Simulation summary

hydroxylated α-Al2O3(0001), with 15.3 bridging OH per nm², reaction O-H* + (O)2SiCl2* → (O)3SiCl* + HCl (later ligand exchange; following O-H* + SiCl4 → O-SiCl3* + HCl and then O-H* + O-SiCl3* → (O)2SiCl2* + HCl; the grafted Si is bonded to two O of the surface), 1.37 nm² cell / r2SCAN+rVV10 / highest occupied orbital energy E_HOMO of the unreacted slab (vacuum level at zero): -6.55 eV / vacuum-aligned lowest empty level of the slab before the surface reaction: -1.14 eV / E_HOMO (slab, vs. vacuum, after reaction, any gas product removed): -6.23 eV / E_LUMO of the reacted slab vs. vacuum (any gas-phase product removed): -0.86 eV